Simulation summary

Calculations on γ-InSe (R3m) with Cd on 2% of the In sites (3.4×10²⁰ cm⁻³) (bulk layered crystal, periodic array of neutral dopants, site beside 3 Se and 1 In (in its layer's upper half, along z), at the undoped r2SCAN+rVV10 lattice, site symmetry 3m, no spin-orbit coupling) with LAK on r²SCAN+rVV10 geometries (remark: the same calculation in HSE06 missed its lab check; another form is close in energy, and other methods may prefer it) yield a rise of the absorption edge (undoped host with as many holes in rigid bands) of 0.460 eV, an optical effective mass (undoped host with as many holes in rigid bands) of 0.504 m_e and a unscreened plasma energy (undoped host with as many holes in rigid bands) of 0.964 eV.
Calculations on Cl occupying the oxygen site in a-InGaZnO4 (original O-site coordination: Ga, Zn and In at 1.82, 2.01 and 2.11 Å, respectively) with HSE06 (relaxed in HSE06) (remark: a learned potential made the glass; not checked against measurements; one site in one model) yield a Fermi level, counted upwards from the conduction band minimum, at which the ion takes two electrons and parts into a neutral O vacancy and a distant ion (charge +1) of 0.35 eV.
With r²SCAN, we obtain for Si-doped diamond (Fd-3m) with [Si] = 1.4×10²¹ cm⁻³ (0.781 at.% on C sites) (without spin-orbit coupling, periodic arrangement of neutral dopant atoms, undoped bulk r2SCAN cell dimensions) (remark: not checked against measurements) a band velocity relative to the undoped band's (corrected for the array's band folding, conduction band, at the level that one electron per dopant would reach) of 1, a spectral weight kept by the unfolded band (conduction band, at the level that one electron per dopant would reach) of 94 %, a share of the band on Si (conduction band, at the level that one electron per dopant would reach) of 1.8 % and a share of the band on the replaced atom before doping (conduction band, at the level that one electron per dopant would reach) of 0.8 %.
Calculations on a Cl atom (bonded to Si, and to Hf of the surface) of intact adsorbed SiMe3Cl on fluorinated (001) surface of monoclinic HfO2 with a bridging F coverage of 7.6 nm⁻² (adsorption density 0.95 nm⁻²) with HSE06 ΔSCF on r²SCAN+rVV10 geometries (remark: its lab check passed, but had no case like this; one of several forms of this termination; the surface is metastable, as it has a lower form; at best metastable, as a reacted form is lower) yield a core-level Cl 2p3/2 binding energy (from the vacuum level of the adsorbate-free surface, calibrated to one measured line) of 205.65 eV.
Calculations on V_Ga–3H near the a-Al2O3/a-InGaZnO4 interface (2.2 Å deep in a-InGaZnO4, measured from interface 1) with r²SCAN (remark: one site in one model; a metastable level in HSE06; the glass itself may hold the carrier; includes a wider rearrangement of the stack; the same calculation in HSE06 missed its lab check) yield a transition level above valence band of amorphous InGaZnO4 (+2/+1) of 0.92 eV.
Calculations on the band of the O-H stretch of weakly hydrogen-bonded OH bonded to Si (the lower in wavenumber of 2 such; one mode per cell) at the reacting site before the step O-HfCl3* + O → O-HfOCl2* + Cl (earlier: HfCl4 binds at O-H and loses Cl as HCl) on hydroxylated α-cristobalite SiO2(101) (single silanols, 4.9 OH/nm²) (lateral cell size 1.6 nm²) with GGA-PBEsol yield a mean length of the stretching bonds of 0.984 Å.
With PBEsol ΔSCF on r²SCAN geometries, we obtain for a Ge–Ge defect pair (GeZr–GeZr) in monoclinic O2Zr (charge 0, atom: O with 1 Ge at 1.88 Å and 2 Zr at 2.20 to 2.22 Å, 1.9 Å from the defect) (remark: such values missed their lab check) a core-level O 1s binding-energy shift (relative to the same site in the perfect crystal) of -0.09 eV and a core-level O 1s binding-energy shift (relative to the mean over O's sites in the perfect crystal) of 0.13 eV.
With r²SCAN, we obtain for migration of the Ru interstitial in zircon-type HfO4Si (path: the lowest for long-range travel along one line, charge +2) (remark: a change of spin could lower the barrier; the supercell may bias an open shell's anisotropy; a doubtful electronic state; not checked against measurements) a migration barrier at a hydrostatic volume change of -1.5% of 2.253 eV, a migration barrier at a hydrostatic volume change of +1.5% of 1.971 eV, a migration barrier at -2% biaxial strain in the (001) plane of 2.594 eV, a migration barrier at +2% biaxial strain in the (001) plane of 1.566 eV, a migration barrier at -1% strain under uniaxial stress along [100] in the most favourable orientation of 2.288 eV and a migration barrier at +1% strain under uniaxial stress along [100] in the most favourable orientation of 2.042 eV.
Calculations on an Y–N defect pair (Y_Al–N_i) in AlN (net charge -1 e) with r²SCAN (remark: such values missed their lab check) yield an initial-state N 1s binding-energy shift from the perfect crystal (one atom 1.1 Å from the defect's centre) of -0.87 eV, an initial-state N 1s binding-energy shift from the perfect crystal (one atom 1.5 Å from the defect's centre) of -0.87 eV, an initial-state N 1s binding-energy shift from the perfect crystal (one atom 2.5 Å from the defect's centre, the lower in value of 2 sorts there) of -1.21 eV, an initial-state N 1s binding-energy shift from the perfect crystal (one atom 2.5 Å from the defect's centre, the higher in value of 2 sorts there) of -1.08 eV, an initial-state N 1s binding-energy shift from the perfect crystal (one atom 3.0 Å from the defect's centre) of -1.22 eV and an initial-state N 1s binding-energy shift from the perfect crystal (one atom 3.1 Å from the defect's centre, the lower in value of 2 sorts there) of -0.88 eV.
With rev-vdW-DF2//r²SCAN+rVV10, we obtain for initially clean bixbyite Y2O3(111) after adsorption of 9.3 HBr/nm² (lateral cell area of 1.94 nm²) (remark: a rebuilt layer, which a real surface needn't reach) a shift of the vacuum level from the unmodified surface (against the potential deep in the slab) of 1.17 eV.
Calculations on the (775) surface of Co (space group Fm-3m) (unreconstructed, vicinal to (111)) with RPBE on rescaled PBEsol geometries (remark: not checked against measurements) yield a surface energy of 1.99 J/m2. In experiments on Co (Fm-3m), the mean surface energy is 1.95 J/m² (solid-vapour, near melting point).
Calculations on interstitial B in rhombohedral Bi2Se3 (space group R-3m) with r²SCAN+rVV10 with HSE06 band edges (remark: a lower state may be missing; this method missed its lab check) yield a highest stable charge of 3 e and a lowest stable charge of 0.00 e.
With HSE06 on r²SCAN geometries, we obtain for an O atom (bonded to 3 In and 1 Ga at 1.88 to 2.51 Å) in amorphous In-Ga oxide (In:Ga = 1:2) (defect-free, quenched sample 3) (remark: such values missed their lab check; a learned potential made the glass; the sign means little, as η is near 1) a quadrupole coupling C_Q of ¹⁷O of 2.00 MHz.
With harmonic transition-state theory on optB88-vdW//rev-vdW-DF2, we obtain for the reaction AlH3(N(CH3)3)* → AlH3* + N(CH3)3* on Al-terminated Al3Ti(110) precovered with 15.0 F per nm² (simulation cell of 1.4 nm² in the surface plane) (remark: the same calculation in rev-vdW-DF2 missed its lab check on clean surfaces' barriers; the surface itself rearranges; counts from the reactant's rearranged layer; may include a further rebuilding of the surface; may be too fast, as any rise to the separated fragments isn't counted) a log10 of the reaction probability per collision from the gas (300 °C, if the layer doesn't block it) of -8.0.
With HSE, we obtain for Zn incorporated on the Sn sublattice (ZnSn) in rutile O2Sn (space group #136) (charge +2, spin 2, about C2v symmetry, nucleus: Sn with 6 O at 2.04 to 2.07 Å, 4.71 Å from the atom with the most spin, mean of 2 alike) (remark: a lower, rearranged state exists; the isotropic part lacks core polarization) an isotropic ¹¹⁹Sn hyperfine coupling a of 7.04 MHz and an axial ¹¹⁹Sn hyperfine coupling b (A∥ = a + 2b) of 0.12 MHz.
With HSE, we obtain for a Sc–Ta defect pair (ScHf–TaHf) in ordered Hf0.5Zr0.5O2 (space group #7) (ordered alloy, lowest-energy configuration for each charge state) (remark: the supercell may bias an open shell's anisotropy; not checked against measurements) a transition level above the valence band top at a hydrostatic volume change of -1.5% (0/-1) of 4.889 eV, a transition level above the valence band top at a hydrostatic volume change of +1.5% (0/-1) of 4.796 eV, a transition level above the valence band top at -2% biaxial strain in the (001) plane (0/-1) of 4.889 eV, a transition level above the valence band top at +2% biaxial strain in the (001) plane (0/-1) of 4.816 eV, a transition level above the valence band top at -1% strain under uniaxial stress along [100] (0/-1) of 4.810 eV and a transition level above the valence band top at +1% strain under uniaxial stress along [100] (0/-1) of 4.866 eV.